RPBE on rescaled r²SCAN geometries gives a single S atom inserted into amorphous Ta₃₆Si₁₄N₅₀ (mean of the supercells, without zero-point correction) (remark: not checked against measurements; a cell of the glass isn't fully settled; the settled glass's own saddles weren't calculated, which makes the barrier unsure; a most stable site has a host atom moved to another place, and a lower one may have been missed; leaves out a cell with no converged saddle; for H in metallic glasses such barriers are mostly above the measured ones; a learned potential made the glass) an Ea,diff of 3.49 eV.

DFT (r2SCAN) gives a single F atom inserted into amorphous Ru₃₇Ta₃₇N₂₆ (mean of the supercells, without zero-point correction) (remark: not checked against measurements; a most stable site has a host atom moved to another place, and a lower one may have been missed; for H in metallic glasses such barriers are mostly above the measured ones; a learned potential made the glass) an Ea,diff of 2.92 eV.

DFT (r2SCAN) gives a single O atom inserted into amorphous WN (single cell, bottleneck of the minimum-barrier percolating pathway, d(W) = 2.02, 2.10, 2.16, 2.28 Å, no zero-point correction) (remark: not checked against measurements; one hop may have a higher saddle; an unconverged hop may be higher; for H in metallic glasses such barriers are mostly above the measured ones; a learned potential made the glass) an Ea,diff of 2.64 eV.

RPBE on rescaled r²SCAN geometries predicts that a single S atom inserted into amorphous Ta₂N (in one cell, at the highest saddle of the easiest endless path, with nearby atoms Ta 2.25, Ta 2.34, Ta 2.38, Ta 2.44, Ta 2.53, Ta 2.78 Å away, without zero-point energy) (remark: not checked against measurements; a most stable site has a host atom moved to another place, and a lower one may have been missed; an unconverged hop may be higher; for H in metallic glasses such barriers are mostly above the measured ones; a learned potential made the glass) has an Ea,diff of 3.22 eV.

DFT (r2SCAN) gives a single N atom inserted into amorphous Ru₅₀Ta₅₀ (mean of the supercells, without zero-point correction) (remark: not checked against measurements; a most stable site has a host atom moved to another place, and a lower one may have been missed; for H in metallic glasses such barriers are mostly above the measured ones; a learned potential made the glass) an Ea,diff of 1.82 eV.

PBEsol on rescaled r²SCAN geometries gives a single O atom inserted into amorphous Ta₃₉Al₁₄N₄₇ (one simulation cell, top saddle of the lowest-energy percolating diffusion path, with Ta at 2.01 Å, Ta at 2.04 Å and Al at 2.19 Å, ZPE neglected) (remark: not checked against measurements; a most stable site has a host atom moved to another place, and a lower one may have been missed; an unconverged hop may be higher; for H in metallic glasses such barriers are mostly above the measured ones; a learned potential made the glass) an Ea,diff of 2.02 eV.

PBEsol on rescaled r²SCAN geometries gives an extra Cl atom in amorphous Ru37Ta37N26 (mean over cells, without zero-point energy) (remark: not checked against measurements; a most stable site has a host atom moved to another place, and a lower one may have been missed; an unconverged hop may be higher; a site's energy may be too low, if the glass itself settled; leaves out a cell with no converged saddle; for H in metallic glasses such barriers are mostly above the measured ones; a learned potential made the glass) an Ea,diff of 3.25 eV.

DFT (r2SCAN) gives an extra F atom in amorphous WN (mean over cells, without zero-point energy) (remark: not checked against measurements; a cell of the glass isn't fully settled; the settled glass's own saddles weren't calculated, which makes the barrier unsure; a most stable site has a host atom moved to another place, and a lower one may have been missed; for H in metallic glasses such barriers are mostly above the measured ones; a learned potential made the glass) an Ea,diff of 2.83 eV.

RPBE on rescaled r²SCAN geometries predicts that a single H atom inserted into amorphous TaC (mean of the supercells, without zero-point correction) (remark: not checked against measurements; the glass itself settled at a site, which makes this unsure; for H in metallic glasses such barriers are mostly above the measured ones; a learned potential made the glass) has an Ea,diff of 1.44 eV.

PBEsol on rescaled r²SCAN geometries predicts that a single F atom inserted into amorphous TiN (mean of the supercells, without zero-point correction) (remark: not checked against measurements; the glass itself settled at a site, which makes this unsure; a most stable site has a host atom moved to another place, and a lower one may have been missed; a cell of the glass isn't fully settled; the settled glass's own saddles weren't calculated, which makes the barrier unsure; for H in metallic glasses such barriers are mostly above the measured ones; a learned potential made the glass) has an Ea,diff of 3.34 eV.

DFT (r2SCAN) predicts that a single C atom inserted into amorphous TaN (mean of the supercells, without zero-point correction) (remark: not checked against measurements; a most stable site has a host atom moved to another place, and a lower one may have been missed; an unconverged hop may be higher; leaves out a cell with no converged saddle; for H in metallic glasses such barriers are mostly above the measured ones; a learned potential made the glass) has an Ea,diff of 4.28 eV.

PBEsol on rescaled r²SCAN geometries gives a single F atom inserted into amorphous Ti₃₇Al₂₇C₃₆ (in one cell, at the highest saddle of the easiest endless path, with nearby atoms Al 1.73, Ti 2.01, Al 2.54 Å away, without zero-point energy) (remark: not checked against measurements; a site's energy may be too low, if the glass itself settled; a cell of the glass isn't fully settled; the settled glass's own saddles weren't calculated, which makes the barrier unsure; a most stable site has a host atom moved to another place, and a lower one may have been missed; for H in metallic glasses such barriers are mostly above the measured ones; a learned potential made the glass) an Ea,diff of 1.91 eV.

PBEsol on rescaled r²SCAN geometries predicts that a single F atom inserted into amorphous Ir₄₅Ta₅₅ (single cell, bottleneck of the minimum-barrier percolating pathway, d(Ta) = 2.06, 2.07, 2.10, 2.43 Å, no zero-point correction) (remark: not checked against measurements; a site's energy may be too low, if the glass itself settled; a most stable site has a host atom moved to another place, and a lower one may have been missed; the search's rougher settings may have chosen the wrong site or path; an unconverged hop may be higher; for H in metallic glasses such barriers are mostly above the measured ones; a learned potential made the glass) has an Ea,diff of 2.37 eV.

PBEsol on rescaled r²SCAN geometries gives a single C atom inserted into amorphous Ta₄N₅ (in one cell, at the highest saddle of the easiest endless path, with nearby atoms N 1.45, Ta 2.09, Ta 2.22, Ta 2.25, Ta 2.33 Å away, without zero-point energy) (remark: not checked against measurements; a most stable site has a host atom moved to another place, and a lower one may have been missed; for H in metallic glasses such barriers are mostly above the measured ones; a learned potential made the glass) an Ea,diff of 4.33 eV.

DFT (r2SCAN) gives a single S atom inserted into amorphous Ta₄N₅ (mean of the supercells, without zero-point correction) (remark: not checked against measurements; a most stable site has a host atom moved to another place, and a lower one may have been missed; a site's energy may be too low, if the glass itself settled; leaves out a cell with no converged saddle; for H in metallic glasses such barriers are mostly above the measured ones; a learned potential made the glass) an Ea,diff of 4.43 eV.